DFT results

crystal & space group & system & experimental value & theory & remark & result \\
\hline
tetragonal Co1 Ir1 Ni2 Si8 & #99 & - & - & PET-OMat-S (machine-learned potential) & - & minimum optical phonon frequency ω_min at the Γ point (imaginary modes negative) 82.03 cm-1 \\
orthorhombic Al2 Bi2 Ga2 Se9 & #55 & - & - & PBEsol & - & ρ 5.459 g/cm^3; mean nearest-neighbour (NN) spacing 2.471 angstrom; unit-cell parameter a 9.852 angstrom; unit-cell parameter b 10.96 angstrom; c-axis length 7.445 angstrom; first-shell ⟨d⟩ at the Se site 2.554 angstrom \\
rhombohedral Cr2 Hf2 N5 Nb1 & #160 & -1% biaxial strain in the (0001) plane & - & LDA & - & (0001) out-of-plane strain 0.996 % \\
Hf1 S1 Se1 & - & 2D form & - & WC & - & minimum optical phonon frequency ω_min at the Γ point (imaginary modes negative) 106.5 cm-1 \\
monoclinic O4 Si1 Ti1 & #3 & +3% uniaxial strain along [001] & - & rigid-ion Morse (force field) & - & strain energy per atom 2.687 meV per atom; axial stress under uniaxial loading (tensile positive) 1.965 GPa \\
21R-SiC & #160 & +0.8% biaxial strain in the (0001) plane & unstrained SiC (alpha, wurtzite, P63mc): hole mass = 1 m_e (300 K) & PBE & - & hole conductivity effective mass (directional harmonic mean) 0.609 m_e; strain energy per atom 2.337 meV per atom; average in-plane stress (tensile positive) 4.473 GPa \\
tetragonal O2 Sn1 & #136 & on the lattice of RuO2 & unstrained O2 Sn1 (tetragonal, P42/mnm): band gap = 3.6 eV & LDA & - & calculated energy gap 2.9 eV \\
ilmenite-type ZnGeO3 & - & - & - & PBEsol & - & compression modulus 185 GPa \\
Ba2SrZr3O9 & Cmmm & - & - & PBE & doubtful: it includes the strain energy of another functional's geometry & formation energy from the elements -3.3 eV atom⁻¹ \\
hexagonal ordered Sn1.5Ge1.5N4 & #174 & - & - & PBEsol & - & average volume per atom 14 A^3/atom \\
tetragonal Ba1 Cu1 S4 Sn1 & #107 & - & - & revPBE & - & calculated energy gap 0.0 eV \\
Hf5C2N3 & R-3m & -2.4% biaxial strain in the (0001) plane & - & PBE & - & unit-cell parameter a 3.166 angstrom; c-axis length 40.24 angstrom; ρ 13.67 g/cm^3; mean nearest-neighbour (NN) spacing 2.252 angstrom; minimum first-shell distance around Hf 2.241 angstrom; longest Hf bond length in the first coordination shell 2.300 angstrom \\
ScPb2SbO6 & P4/mmm & +3.6% biaxial strain in the (100) plane & - & PBE & - & average volume per atom 14 A^3/atom \\
monoclinic Pb6 S1 Se2 Te3 & #5 & +1.6% biaxial strain in the (100) plane & - & GFN1-xTB (tight binding) & - & average volume per atom 28 A^3/atom \\
orthorhombic Al2 Ga1 N3 & #71 & - & - & SevenNet-l3i5+D3(BJ) (machine-learned potential) & - & average volume per atom 9 A^3/atom \\
tetragonal Mo1 O6 Te1 & #123 & at 2.5 GPa & - & r2SCAN & - & average volume per atom 13 A^3/atom \\
orthorhombic B2 Co1 Ni3 & #42 & -2% uniaxial strain along [001] & - & PET-OMat-S (machine-learned potential) & - & average volume per atom 9 A^3/atom \\
rhombohedral N7 Ti6 Zr1 & #166 & -0.75% uniaxial strain along [1-100] & - & PBE & - & near-Fermi-level density of states (DOS, window half-width ≈ 0.4 eV) 0.417 states/eV per atom; strain energy per atom 0.717 meV per atom; axial stress under uniaxial loading (tensile positive) -3.036 GPa \\
trigonal Al1 Ga3 In2 N6 & #157 & +1.5% uniaxial strain along [1-100] & - & mBJ & - & electron effective mass 0.22 m_e \\
orthorhombic Al2 As3 In4 P3 & #25 & -3% biaxial strain in the (001) plane & - & PET-OMat-S (machine-learned potential) & - & strain energy per atom 13.41 meV per atom; average in-plane stress (tensile positive) -2.844 GPa \\
hexagonal close-packed Zn & - & - & bulk modulus = 59.8 GPa (300 K) & vdW-DF2 & - & compression modulus 58 GPa \\
Sb2SeTe2 & - & sheet, +1% biaxial strain in its plane & - & PBE & - & mean nearest-neighbour (NN) spacing 2.985 angstrom; distance between the outermost atomic planes 7.212 angstrom; minimum first-shell distance around Se 2.850 angstrom; longest Se bond length in the first coordination shell 2.850 angstrom \\
PbSi5C3Ge3 & P3m1 & at 8 GPa & - & rev-vdW-DF2 & - & average volume per atom 15 A^3/atom \\
karrooite (MgTi2O5) & Cmcm & -1% biaxial strain in the (001) plane & - & SevenNet-l3i5 (machine-learned potential) & - & strain energy per atom 2.540 meV per atom; average in-plane stress (tensile positive) -3.518 GPa \\